DFT results

ZrAl$_{3}$ (space group I4/mmm, #139) (D023 structure, in tension along [110], other stresses relaxed) was studied in r2SCAN, where its transverse strain (along [001], at 1% tensile strain) equals -0.2 %, its transverse strain (along [001], at 2.5% tensile strain) equals -0.5 %, its transverse strain (along [001], at 5% tensile strain) equals -0.9 %, its transverse strain (along [001], at 7.5% tensile strain) equals -1.5 %, its transverse strain (along [001], at 10% tensile strain) equals -2.1 % and its transverse strain (along [001], at 12.5% tensile strain) equals -2.8 %.
Within r2SCAN, As on Si's site next to vanadium (V, which isn't a vacancy) on Si's site in 4H-SiC (space group P63mc) (in its lowest form at each charge) (remark: the pair may not be bound; not checked against measurements) is found to have a relaxation volume (charge +2, Fermi level at the valence band top) of 4.6 Å³, a relaxation volume (charge +2, Fermi level at the conduction band bottom) of 5.3 Å³, a slope of the formation energy with tensile biaxial strain in the (001) plane (charge +2, Fermi level at the valence band top) of -208 meV/%, a slope of the formation energy with tensile strain under uniaxial stress along [100] (charge +2, Fermi level at the valence band top, minimum over orientations) of -84 meV/% and a slope of the formation energy with tensile strain under uniaxial stress along [100] (charge +2, Fermi level at the valence band top, maximum over orientations) of -83 meV/%.
Hg on Si's site in α-quartz SiO2 (space group P3221) (charge +1, spin 3/2, about C1 symmetry, nucleus: Hg with 2 O at 1.93 to 1.98 Å, part of the defect, 2.49 Å from the atom with the most spin) was studied in HSE06 (remark: a lower, rearranged state exists; the ground state is unsure; the isotropic part lacks core polarization), where its principal ¹⁹⁹Hg hyperfine value (smallest in size) equals -238 MHz, its principal ¹⁹⁹Hg hyperfine value (middle in size) equals -258 MHz and its principal ¹⁹⁹Hg hyperfine value (largest in size) equals -305 MHz.
the splitting of surface-bound SiH$_{4}$ into adsorbed SiH$_{3}$ and one hydrogen adatom on the silicon-terminated (111) face of CoSi$_{2}$ precovered with 5.4 cobalt atoms per square nanometer (1.12 nm² cell) was studied in r²SCAN+rVV10//rev-vdW-DF2 (remark: not checked against measurements; may include the slab's own magnetism; an adsorbed state may be short-lived; it may split as it lands), where its reaction energy (each species adsorbed separately) equals -1.39 eV.
A nitrogen-for-oxygen substitution complexed with a silicon-for-zirconium substitution in baddeleyite (ZrO$_{2}$) (charge 0, spin 1/2, on the O site with 4 Zr at a mean 2.21 Å, about C1 symmetry, nucleus: Zr with 6 O at 2.00 to 2.27 Å and 1 N at 2.86 Å, 2.86 Å from the atom with the most spin) was studied in DD-PBE0 on HSE06 geometries (remark: this charge is never the stable one; the isotropic part lacks core polarization), where its axial ⁹¹Zr hyperfine coupling b (A∥ = a + 2b) equals -1.36 MHz.
Within PBEsol on r²SCAN geometries, indium diffusing by the vacancy mechanism in MoC (space group P$\bar{6}$m2, #187) (on Mo's site, paired with a vacancy of Mo, rich limits set by the pure elements or spontaneous vacancies, ignoring other compounds) (remark: the same calculation in r2SCAN missed its lab check; diffusion in real samples may be far faster) is found to have an activation energy of diffusion with equilibrium vacancies (Mo-rich) of 9.19 eV and an activation energy of diffusion with equilibrium vacancies (C-rich) of 8.74 eV.
The band of the scissor of CH2 bonded to C and N (mixed with the antisymmetric deformation of CH3 bonded to C; 2 modes per cell) at the reacting site after the step Si-H* + Hf(NEtMe)4 → Si-Hf(NEtMe)3* + HNEtMe on Si(111) with each topmost Si atom capped by a single H (1.2 nm² cell) was studied in r²SCAN+rVV10 (remark: not checked against measurements; the product may have lower forms), where its infrared intensity (per cell, field normal to the surface) equals 1.1 km/mol.
Within ωB97M-V/SMD//B3LYP-D4 with no outer waters, the aqueous conversion of [B(C2H4NO2)(C2H5NO2)(OH)2] (tetrahedral, singlet, ligand bound by 1 amine N and 1 carboxyl O, protonated at amine N) to [B(C2H4NO2)2(OH)] (tetrahedral, singlet, ligand bound by 2 amine N and 1 carboxyl O) (balanced by liquid water; ligand, in any protonation state: glycinate) (remark: not checked against measurements) is found to have a standard Gibbs energy change at 25 °C of 3.5 kJ/mol.
Within PBEsol ΔSCF on r²SCAN+rVV10 geometries, an O atom (bonded to C; accepting an H bond from O) of intact adsorbed acetylacetone (enol) on hydroxylated w-ZnO(0001) with a bridging OH coverage of 5.6 nm⁻² (coverage 0.92 per nm²) (remark: not checked against measurements; the slab has an unscreened polarization field; at best metastable, as a reacted form is lower; a bond of the surface opens) is found to have a core-level O 1s binding-energy shift (relative to O bonded to C in gaseous Hacac) of -2.62 eV.
Within PBEsol ΔSCF on r²SCAN+rVV10 geometries, a Si atom (in C3H9Si; bonded to 3 C, and to O of the surface) of reacted SiMe3Cl (split into C3H9Si (on O) and Cl (with no bond to the surface)) on amorphous Ta$_{2}$O$_{5}$ surface with OH at an areal density of 4.7 nm⁻² (coverage 0.79 per nm²) (remark: its lab check passed, but had no case like this; one small patch, and a learned potential made the glass; the surface is metastable, as it has a lower form; other products may be lower) is found to have a core-level Si 2p3/2 binding energy (from the vacuum level of the adsorbate-free surface, calibrated to one measured line) of 104.93 eV.
An O atom (bonded to 2 Ga and 1 Zn; 3.45 Å from the defect) at interstitial H (charge +1; as a hydroxyl; nearest metals Ga at 2.3 Å, Zn at 2.5 Å, Zn at 2.5 Å, Ga at 2.9 Å and Ga at 3.1 Å) in amorphous gallium zinc oxide with an atomic Ga:Zn ratio of 2:1 was studied in LAK on r²SCAN geometries (remark: such values missed their lab check; a learned potential made the glass), where its quadrupole coupling C_Q of ¹⁷O equals 4.92 MHz.
NiCl$_{2}$* decomposition to NiCl* + Cl* over Al/Ni-terminated NiAl(110) with 22.4 atoms/nm² of predeposited nickel (0.94 nm² cell) was studied in harmonic transition-state theory on r²SCAN+rVV10//rev-vdW-DF2 (remark: the same calculation in rev-vdW-DF2 missed its lab check on clean surfaces' barriers; the surface itself rearranges; may include the slab's own magnetism; the layer rearranges into a higher form than its reference, and a lower one may exist; an adsorbed state may be short-lived; the layer rearranges into a lower form than its reference; the saddle has no imaginary mode on a rigid slab; the program warned about an electronic state; the saddle is mainly another motion than the bond's breaking), where its log10 of the backward rate constant in s⁻¹ (300 °C, per site at unit coverages) equals 11.5.
Iron diffusing by the vacancy mechanism in HfN (space group Fm$\bar{3}$m, #225) (on N's site, paired with a vacancy of N) was studied in optB86b-vdW on r²SCAN geometries (remark: the same calculation in r2SCAN missed its lab check), where its activation energy of diffusion at a fixed vacancy concentration equals 2.66 eV.
An erbium-for-strontium substitution in Aurivillius-phase SrBi$_{2}$Ta$_{2}$O$_{9}$ (space group Cmc2$_{1}$, #36) was studied in DD-RSH-CAM + a hydrogenic model with r²SCAN's band mass (remark: this method missed its lab check; 4f levels left out), where its transition level above valence band (+1/0) equals 4.43 eV and its transition level below conduction band (+1/0) equals 0.00 eV.
Within HISS, La on Al's site next to a vacancy of O in α-Al2O3 (space group R-3c) (net spin 0 μB at charge +2 and 1 μB at charge +1, in a metastable form at charge +1) (remark: this method missed its lab check) is found to have a transition level above valence band (+2/+1) of 5.02 eV and a transition level below conduction band (+2/+1) of 4.42 eV.
the reaction cyclo[C(CH2O)CHCHCHCH]* → cyclo[C(CH2)CHCHCHCH]* + O* on Rh(100) was studied in harmonic transition-state theory on r²SCAN+rVV10//rev-vdW-DF2 (remark: the same calculation in rev-vdW-DF2 missed its lab check on barriers), where its log10 of the forward rate constant in s⁻¹ (200 °C) equals 2.6, its log10 of the forward rate constant in s⁻¹ (300 °C) equals 4.6, its log10 of the forward rate constant in s⁻¹ (400 °C) equals 6.0 and its log10 of the backward rate constant in s⁻¹ (300 °C, per site at unit coverages) equals -0.1.
Within r²SCAN+rVV10, the band of the symmetric Ru-C stretch of C bonded to O and Ru (one mode per cell) at the reacting site after the step Ru(chd)(CO)3 → Ru(chd)(CO)2* + CO (chd = 1,3-cyclohexadiene) on (0001) face of beta-Si$_{3}$N$_{4}$ carrying 6.0 NH$_{2}$ sites and 6.0 NH sites per nm² (1.5 nm² cell) (remark: the product may have lower forms; less sure, as it couples to atoms that were held) is found to have a share of the named motion in the band of 67 %.
The reaction Ge-Se + HCl → Ge-Cl + H-Se of one molecule with one Ge-Se bond in non-crystalline GeSe$_{2}$ (at one 2.35 Å bond picked as typical, with the attacked Ge bonded to 4 Se, and the leaving Se to 2 Ge at an angle of 107° to the bond) was studied in rev-vdW-DF2 on r²SCAN+rVV10 geometries (remark: the same calculation in r2SCAN+rVV10 missed its lab check on reaction energies; a learned potential made the glass), where its reaction energy (from the free gas and the empty glass, negative if favourable) equals 0.28 eV.
Within HSE06, a barium-for-hafnium substitution complexed with the oxygen vacancy in monoclinic HfO$_{2}$ (charge -1, spin 1/2, on the O site with 3 Hf at a mean 2.08 Å, about C1 symmetry, nucleus: Hf with 7 O at 2.03 to 2.26 Å, 3.5 Å from the atom with the most spin) (remark: hardly checked against measurements for such a metal; the orbital term is left out, and may be large; the isotropic part lacks core polarization) is found to have a principal ¹⁷⁷Hf hyperfine value (smallest in size) of 16.9 MHz, a principal ¹⁷⁷Hf hyperfine value (middle in size) of 17.6 MHz and a principal ¹⁷⁷Hf hyperfine value (largest in size) of 19.4 MHz.
Within r2SCAN, an O atom (bonded to 2 In and 1 Ga; 3.29 Å from the defect) at an O vacancy (charge +2; the missing O was bonded to 1 In, 2 Ga and 1 Zn; nearest metals In at 2.0 Å, Ga at 2.3 Å, Zn at 2.4 Å, Ga at 2.4 Å and In at 2.7 Å) in amorphous InGaZnO_x (In/Ga/Zn molar ratio 1/3/2) (remark: not checked against measurements; a learned potential made the glass; includes a lasting rearrangement of the glass; without the cell's charged background, about 0.2 eV higher per unit of positive charge; with the core hole its sign may differ) is found to have an initial-state O 1s binding-energy shift (relative to its element's mean in the defect-free film) of -0.10 eV and an initial-state O 1s binding-energy shift (relative to the same atom without the defect) of 0.08 eV.
An O atom (bonded to 3 In and 1 Zn; 2.82 Å from the defect) at interstitial H (charge -1; as H on metal; nearest metals In at 1.8 Å, In at 1.9 Å, In at 3.0 Å, In at 3.4 Å and Zn at 3.7 Å) in amorphous indium zinc oxide with an atomic In:Zn ratio of 2:1 was studied in LAK on r²SCAN geometries (remark: such values missed their lab check; a learned potential made the glass; usually not the lowest form at this charge; includes a lasting rearrangement of the glass), where its quadrupole coupling C_Q of ¹⁷O equals 2.27 MHz.
a regular Si-Si bond with added 2 F near the interface of SiO2 on relaxed Si0.5Ge0.5(001) (0.7 Å into the Si0.5Ge0.5 from interface 2) was studied in HSE06 (remark: one site in one model; not checked against measurements), where its passivation reaction energy (negative if exothermic) exchanging atoms with F2 molecules (Fermi level at mid-gap of Si0.5Ge0.5) equals -7.52 eV and its passivation reaction energy (negative if exothermic) from 2 HF, releasing H2 (Fermi level at mid-gap of Si0.5Ge0.5) equals -1.71 eV.
Ti migration by the interstitial mechanism in NbB2 (space group P6/mmm) was studied in optB86b-vdW on r²SCAN geometries (remark: not checked against measurements), where its migration barrier (within the (001) plane) equals 1.03 eV, its migration barrier (in all three dimensions) equals 1.45 eV, its solution energy at the highest saddle (against bulk Ti) equals 10.09 eV, its energy of the true interstitial above the lowest form, where it takes a host atom's site equals 0.47 eV and its migration barrier as a true interstitial, never resting on a host atom's site equals 0.58 eV.
A Si dangling bond (backed by two Si and one Ge, a model of the Pb1 centre) with As in place of the Si near the interface of SiO2 on Si0.75Ge0.25(001) strained to Si (1.0 Å into the Si0.75Ge0.25 from interface 1) was studied in r2SCAN (remark: one site in one model; not checked against measurements), where its passivation reaction energy (negative if exothermic) exchanging atoms with grey As and Si (Fermi level at mid-gap of Si0.75Ge0.25) equals -1.35 eV.